Calculated properties

1. amorphous In-Zn-O with In:Zn = 1:3, O atom (bonded to 2 In and 2 Zn; 3.22 Å from the defect) at interstitial H (charge +1; as a hydroxyl; nearest metals Zn at 2.4 Å, Zn at 2.5 Å, Zn at 2.5 Å, Zn at 2.5 Å and In at 2.6 Å): DFT-r2SCAN (remark: such values missed their lab check; a learned potential made the glass) C_Q(¹⁷O) -1.18 MHz, asymmetry parameter η of the electric field gradient tensor 0.13
2. monoclinic InGaZnO4 (P2/m), gallium self-interstitial, ordered cation arrangement, net magnetization 1 μB (q = +2), 0 μB (q = +1), local-minimum rather than ground-state structure for q = +2: DFT-HSE06 (remark: one charge is never the lowest (negative U); the same atoms are lower as another defect; such energies were too low in their lab check) vertical photoionization energy for electron emission from charge state +1 1.36 eV, vertical transition energy for radiative hole capture, initial charge state +1 1.66 eV